First-principles data

[r2SCAN meta-GGA] monoclinic Au2Ba3O6 (C2/m, no. 12): density = 6.50 g/cm3, energy relative to competing phases = 119 meV atom⁻¹, crystal binding energy relative to isolated atoms = 4.44 eV per atom
[r2SCAN meta-GGA] triclinic Zn3NaBO5 (P1, no. 1): magnetization M = 0.00 Bohr magnetons per atom
[r2SCAN meta-GGA] hexagonal SnOsZr (P-62m, no. 189): formation energy from the elements = -0.45 eV per atom
[GW (G₀W₀@r2SCAN)] monoclinic VSbO4 (Cc, no. 9), start: r²SCAN: calculated bandgap energy = 2.81 eV
[HSE06 hybrid DFT] tetragonal Ca2Sb (I4/mmm, no. 139): calculated bandgap energy = 0.43 eV
[r2SCAN+rVV10] hexagonal Zn4PtBa (P-6m2, no. 187): spectral bandwidth of optical hyperbolicity = 0.00 eV, CIE 1976 a,b chroma = 11, L* value = 86, a* (CIE 1976 L*a*b*) = 0.00, b* = 11, minimum plasma frequency over polarization directions = 3.95 eV
[r2SCAN meta-GGA] tetragonal La3Po4 (I41/amd, no. 141) (remark: the magnetic order is undecided): magnetization M = 0.11 Bohr magnetons per atom
[HSE06 hybrid DFT] monoclinic MoNaO3F (Pc, no. 7): magnetization M = 0.00 Bohr magnetons per atom
[the Bethe-Salpeter equation (on r2SCAN's bands)] orthorhombic Cs3H3S2 (Amm2, no. 38): Bethe-Salpeter binding energy Eb of the first singlet exciton = 1.020 eV, first bright exciton energy above S1 = 0.000 meV, E(first non-dark singlet) − E(S1) = 0.000 meV, total oscillator strength per unit volume of the lowest-energy bright exciton = 1.18 per nm³, first bright exciton's oscillator strength in its most strongly absorbed polarisation = 3.5 per nm³, E(S1) − E(T1) = 419.2 meV
[GW (G₀W₀@r2SCAN)] hexagonal RbBaCO3F (P-6m2, no. 187): calculated bandgap energy = 7.25 eV
[r2SCAN+rVV10] rhombohedral BiBr3 (R-3c, no. 167): electron DOS mass = 1.04 m0, electron effective mass in the lightest direction = 0.46 m0, maximum directional electron effective mass = 0.46 m0, CB to CB+1 separation ΔE at the CBM k-point = 0.79 eV, hole DOS mass = 0.36 m0, mh* along the lightest direction = 0.37 m0
[r2SCAN meta-GGA] SmSbO4 (P21/c) (remark: 4f moments left out): magnetization M = 0.00 Bohr magnetons per atom
[DFT (PBEsol)] YPt4Ge12 (Im-3): magnetization M = 0.00 Bohr magnetons per atom
[r2SCAN meta-GGA] monoclinic SnZnLa2O6 (P21/c, no. 14): formation energy from the elements = -2.78 eV per atom
[r2SCAN meta-GGA] rhombohedral La3CsO5 (R3m, no. 160): formation energy from the elements = -2.91 eV per atom
[a learned potential, quasi-harmonic to first order, on a structure that the potential relaxed and DFT didn't] orthorhombic Pd5KP3 (Cmcm, no. 63): MLIP-predicted CLTE at T = 300 K, averaged over the three axes = 14.7 ppm/°C, MLIP-predicted mean CLTE, 300 K to 1000 K = 15.4 ppm/°C, MLIP-predicted mode-averaged Gruneisen parameter at T = 300 K = 2.10, constant-volume temperature derivative of pressure at 300 K from a machine-learned force field = 4.78 MPa/K, a-axis CTE at 300 K (MLIP) = 11.1 ppm/°C, coefficient of thermal expansion in the b direction at 300 K calculated with a machine learning interatomic potential = 17.5 ppm/°C